Simulation summary

Ba₂PtSn₆ (P3̄m1) | DFT (r2SCAN) | mass per unit volume: 7.46 g/cm3 | E_hull (compound itself excluded from the hull): 62 meV atom⁻¹ | cohesive energy: 3.83 eV per atom | total DOS at the Fermi energy: 0.38 per eV per atom
Co₁₃Pt₂ (P1̄) | DFT (r2SCAN) | largest atom-resolved magnetic moment: 2.10 μ_B | saturation magnetization: 1.75 T | magnitude of the spin polarisation P at the Fermi energy: 67 % | min(E_non-FM) − E_FM: 63 meV per magnetic atom
Zn₂GaPN₄ (I4̄), V_Ga[0] | DFT (r2SCAN) | vacancy-induced change in total magnetic moment: 3 μ_B
LuBi₃O₆ (R3̄), Hᵢ | r²SCAN, against HSE06's band edges | depth of the donor charge transition level from the CBM: 0.94 eV | distance of the deepest charge transition level from the closer band edge: 0.94 eV | acceptor ionization energy: 2.51 eV | defect formation energy of interstitial hydrogen in the +1 charge state for E_F at the top of the valence band: -1.51 eV
LuAlO₃ (lutetium orthoaluminate) (Pnma), compare: mixture | RPBE | GGA-RPBE atomic volume: 10.48 Å³/atom | formation energy computed using the RPBE functional: -3.048 eV per atom
Pa₃Si (Pm3̄m) | DFT (r2SCAN) | formation enthalpy: -0.32 eV per atom
anosovite-type tritantalum pentanitride | hybrid DFT (HSE06) | calculated smallest direct gap: 2.48 eV | calculated electronic band gap E_g with SOC included: 2.27 eV
Na2Ti2O5 (C2/m) | DFT (r2SCAN) | magnetization M: 0.00 μB per atom